formula & theory & remark & result \\
\hline
a-BC (2.099 g/cc) & r2SCAN+rVV10 & a learned potential made the glass & harmonic specific heat at 100 K 0.169 J g⁻¹ K⁻¹; harmonic specific heat at 150 K 0.363 J g⁻¹ K⁻¹; harmonic specific heat at 200 K 0.579 J g⁻¹ K⁻¹; harmonic specific heat at 250 K 0.788 J g⁻¹ K⁻¹; harmonic specific heat at 300 K 0.979 J g⁻¹ K⁻¹; harmonic specific heat at 400 K 1.29 J g⁻¹ K⁻¹ \\
amorphous P5Se70Te25 & r2SCAN+rVV10 & a learned potential made the glass & harmonic specific heat at 500 K 0.276 J g⁻¹ K⁻¹; harmonic specific heat at 600 K 0.278 J g⁻¹ K⁻¹ \\